BLYP gives W4SiGe7 in Imm2 (remark: doubtful: it includes the strain energy of another functional's geometry) an energy of mixing from WSi2 and WGe2 in the I4/mmm structure of 11.25 meV/atom.